Computed values

r2SCAN meta-GGA gives MgV₂O₆ (magnesium metavanadate) (space group C2/m) ([100] axis strained uniaxially by -3.6%) a n_avg (long-wavelength limit, mean over directions) of 2.002.

DFT (PBEsol) predicts that Mg5STe4 (space group I-4m2) has a n_avg (long-wavelength limit, mean over directions) of 2.337 and a refractive index difference ne − no of 0.014.

DFT (PBEsol) gives Cd₃Mg₂S₆Zn (space group P4̄m2) a n_avg (long-wavelength limit, mean over directions) of 2.330.

DFT (PBEsol) predicts that LaO₂Rb (space group R3m) has a n_avg (long-wavelength limit, mean over directions) of 1.965 and a refractive index difference ne − no of -0.139.

DFT (PBEsol) gives GaAsO₄ (gallium orthoarsenate) (space group I4̄) a n_avg (long-wavelength limit, mean over directions) of 1.670 and a refractive index difference ne − no of 0.014.

DFT (PBEsol) predicts that AlLa₂O₆Y (space group R3̄) has a n_avg (long-wavelength limit, mean over directions) of 2.183 and a refractive index difference ne − no of -0.108.

DFT (PBEsol) gives Ag₂BeS₄Si (space group I4̄) a n_avg (long-wavelength limit, mean over directions) of 2.614 and a refractive index difference ne − no of -0.102.

DFT (PBEsol) predicts that Sr4N2ClI (space group R-3m) has a n_avg (long-wavelength limit, mean over directions) of 2.302.

DFT (PBEsol) predicts that Al₂GeMgN₄ (space group I4̄2m) has a n_avg (long-wavelength limit, mean over directions) of 2.205 and a refractive index difference ne − no of 0.051.

DFT (PBEsol) gives ordered Mg₀.₅Cd₀.₅SiP₂ (space group I4̄) a n_avg (long-wavelength limit, mean over directions) of 3.154.

DFT (PBEsol) predicts that YIn2AlN4 (space group I-4) has a n_avg (long-wavelength limit, mean over directions) of 2.611.

DFT (PBEsol) predicts that AlAsO4 (space group Cmcm) has a n_avg (long-wavelength limit, mean over directions) of 1.869. Measurements on AlAsO4 (trigonal, P3121) find a refractive index of 1.596 (at 589.6 nm).

DFT (PBEsol) predicts that AuCa₂IO₂ (space group R3̄m) has a n_avg (long-wavelength limit, mean over directions) of 2.186 and a refractive index difference ne − no of -0.023.

DFT (PBEsol) gives ordered Mg₀.₅Cd₀.₂₅Zn₀.₂₅Te (space group I4̄) a n_avg (long-wavelength limit, mean over directions) of 2.648.

DFT (PBEsol) predicts that ordered Cs₀.₅Rb₁.₅S (space group P4̄m2) has a n_avg (long-wavelength limit, mean over directions) of 1.835.

DFT (PBEsol) predicts that ordered CsCaAs₀.₅P₀.₅ (space group P4mm) has a n_avg (long-wavelength limit, mean over directions) of 2.486.